DFT results

compound & system & functional & remark & isotropic ²⁹Si hyperfine coupling a [MHz] & axial ²⁹Si hyperfine coupling b (A∥ = a + 2b) [MHz] \\
\hline
silicon (Si) & manganese at a substitutional site, charge 0, spin 3/2, about C3v symmetry, nucleus: Si with 4 Si at 2.35 to 2.37 Å, 3.84 Å from the atom with the most spin, mean of 6 alike & DD-PBE0 on HSE06 geometries & may be spin-contaminated; the isotropic part lacks core polarization & -3.72 & 0.31 \\